According to SevenNet-l3i5 (machine-learned potential), InAl2As3 in P3m1 (+1.6% uniaxial strain along [0001]) (remark: without LO-TO splitting) has a highest optical phonon frequency at Γ of 334 1/cm. At the GGA-PBEsol level, InGaPSb in #156 (+1.2% biaxial strain in the (0001) plane) (remark: without LO-TO splitting) shows a highest optical phonon frequency at Γ of 323 1/cm.